Within r²SCAN+rVV10, Sr8Sb5I (I-4) is found to have a magnetic moment of 0.00 μB/atom.
Within r²SCAN+rVV10, Zn$_3$Te$_2$Se (Imm2, no. 44) is found to have a magnetic moment of 0.00 μB/atom.
B2 ScIr (Pm-3m) was studied in PBEsol, where its magnetic moment equals 0.00 μB/atom.
Within HSE06+D3, Cd$_2$HgS$_3$ (Cc, no. 9) is found to have a magnetic moment of 0.00 μB/atom.
HfSc$_4$N$_5$ (I4/m, no. 87) was studied in r2SCAN, where its magnetic moment equals 0.00 μB/atom.
ZnSe$_2$ (P$\bar{4}$2$_1$m, no. 113) was studied in HSE06, where its magnetic moment equals 0.00 μB/atom.
Within r2SCAN, TiPb$_3$O$_6$ (C2/m, no. 12) is found to have a magnetic moment of 0.00 μB/atom.
BiErO$_3$ (R3c, no. 161) was studied in r²SCAN+rVV10 (remark: 4f moments left out), where its magnetic moment equals 0.00 μB/atom.
Cr$_2$Nb$_2$C$_3$ (C2/m, no. 12) was studied in PBEsol, where its magnetic moment equals 0.00 μB/atom.
Within LDA, AlB2-type NbB2 (P6/mmm) is found to have a magnetic moment of 0.00 μB/atom.
Within r²SCAN+rVV10, La2Ti3O9 (C2/m) is found to have a magnetic moment of 0.00 μB/atom.
Within r2SCAN, Pd$_2$Ca$_5$ (C2/c, no. 15) is found to have a magnetic moment of 0.00 μB/atom.